formula	system	theory	ECN of Nd	average first-shell bond length of Nd [angstrom]	ECN of Hf	average first-shell bond length of Hf [angstrom]	ECN of O	average first-shell bond length of O [angstrom]
Nd-doped orthorhombic Pbcn HfO2 with 6.25% of cation sites doped and charge-compensating O vacancies on 1.56% of O sites	epitaxial constraint: polar phase (111), biaxial strain +2%, orientation of lowest energy for this phase, 1 SQS, Hf30Nd2O63	r2SCAN+rVV10	6.4	2.365	5.8	2.095	2.9	2.104